DFT results

formula & space group & case & functional & remark & result \\
\hline
tetragonal yttrium pyrogermanate & - & temperature: 300 K & r2SCAN & - & lattice heat conductivity 4.5 W m-1 K-1; monoisotopic lattice thermal conductivity 4.6 W m-1 K-1; κ_ph with boundary scattering for 100 nm grains 3.1 W m-1 K-1; thermal diffusivity due to phonons 1.9 mm²/s; ρc_v 2.37 MJ/(m³ K); anharmonic linewidth/frequency (heat-capacity-weighted, %) 1.9 \\
tetragonal GaMnFe2 & P4/mmm, No. 123 & - & PBEsol & - & EPC constant λ for minority-spin electrons 0.43; λ_tr (minority spin) 0.45 \\
monoclinic SnCuSbSe3 & P21/m, No. 11 & - & HSE06 + spin-orbit coupling & - & thermoelectric power of the undoped crystal along its least conducting principal axis at 300 K -20 μV K⁻¹; thermoelectric power of the undoped crystal along its least conducting principal axis at 600 K 4 μV K⁻¹; thermoelectric power of the undoped crystal along its least conducting principal axis at 900 K 20 μV K⁻¹ \\
orthorhombic Pt2PdMgO6 & Cmmm, No. 65 & temperature: 300 K & r2SCAN & - & third- to second-order force ratio F_3/F_2 in percent at classical thermal displacements 12; percentage of the inverse lifetime of heat-carrying phonons due to four-phonon collisions 8; Wigner coherence term as a percentage of total κ_L 1 \\
monoclinic PbSe3 & P21/m, No. 11 & - & r2SCAN+rVV10 & - & vibrational Helmholtz free energy at 50 K 18 meV/atom; vibrational Helmholtz free energy at 100 K 9 meV/atom; vibrational Helmholtz free energy at 200 K -24 meV/atom; vibrational Helmholtz free energy at 298 K -69 meV/atom; vibrational Helmholtz free energy at 600 K -249 meV/atom; vibrational Helmholtz free energy at 1000 K -548 meV/atom \\
LaFe3(BO3)4 & R32 & - & r2SCAN+U and HSE06 & signs depend on the cell's orientation & piezoelectric charge constant (d11) 13.6 pC/N; piezoelectric charge constant (d14) -21.4 pC/N \\
monoclinic C4H6CuO6 & P21/c, No. 14 & - & r2SCAN+rVV10 & - & vibrational Helmholtz free energy at 50 K 185 meV/atom; vibrational Helmholtz free energy at 100 K 184 meV/atom; vibrational Helmholtz free energy at 200 K 178 meV/atom; vibrational Helmholtz free energy at 298 K 168 meV/atom; vibrational Helmholtz free energy at 600 K 115 meV/atom; vibrational Helmholtz free energy at 1000 K 6 meV/atom \\
rhombohedral MgAgF3 & R-3c, No. 167 & - & r2SCAN & - & calculated smallest valence-to-conduction band separation at the same k-point 3.15 eV \\
In4Te3 & Pnnm & electrons & HSE06 + spin-orbit coupling & - & peak τ-scaled power factor σS²/τ at 300 K under the constraint abs(S) ≥ 100 μV K⁻¹ 1.9 ×10¹⁰ W/(m K² s) \\
orthorhombic TaAgK2S4 & Fddd, No. 70 & - & HSE06 & - & optical permittivity ε_opt 3.90; refractive index 1.98; birefringence 0.251; sub-gap reflectivity R 0.108; electronic part of the polarisability (α_el) 25.4 Å³ per formula unit \\
monoclinic Li3ScB2O6 & P21/c, No. 14 & - & r2SCAN & - & B–O nearest-neighbor distance 1.37 Å; Li–O nearest-neighbor distance 1.89 Å; Sc–O nearest-neighbor distance 2.09 Å \\
orthorhombic AlSr3Sb3 & Cmce, No. 64 & hole transport & HSE06 + spin-orbit coupling & - & 300 K Seebeck coefficient when doped to 1e+18 carriers per cubic centimeter 458 μV K⁻¹; 300 K Seebeck coefficient when doped to 1e+19 carriers per cubic centimeter 267 μV K⁻¹; 300 K Seebeck coefficient when doped to 1e+20 carriers per cubic centimeter 106 μV K⁻¹; 300 K Seebeck coefficient when doped to 1e+21 carriers per cubic centimeter 23 μV K⁻¹ \\
scheelite-type NaTcO4 & I41/a & electrons & r2SCAN + spin-orbit coupling & - & 600 K Seebeck coefficient when doped to 1e+18 carriers per cubic centimeter -714 μV K⁻¹; 600 K Seebeck coefficient when doped to 1e+19 carriers per cubic centimeter -516 μV K⁻¹; 600 K Seebeck coefficient when doped to 1e+20 carriers per cubic centimeter -319 μV K⁻¹; 600 K Seebeck coefficient when doped to 1e+21 carriers per cubic centimeter -137 μV K⁻¹ \\
triclinic NaMg2(SO3)2(OH)·H2O & P-1, No. 2 & - & r2SCAN+rVV10 and r2SCAN & - & vibrational frequency with the highest IR intensity 3385 cm⁻¹; band strength A of the most intense IR absorption 1855 km/mol; total infrared absorption intensity 10559 km/mol; highest polar LO phonon frequency 3672 cm⁻¹ \\
orthorhombic CuGeIrS4 & Imma, No. 74 & - & r2SCAN & - & vibrational frequency with the highest IR intensity 255 cm⁻¹; band strength A of the most intense IR absorption 266 km/mol; total infrared absorption intensity 1010 km/mol; highest polar LO phonon frequency 401 cm⁻¹ \\
SrTaAsO6 & P312 & - & r2SCAN & signs depend on the cell's orientation & ionic contribution to the clamped EO tensor element r22 -3.50 pm/V; ionic contribution to the clamped EO tensor element r41 -0.43 pm/V \\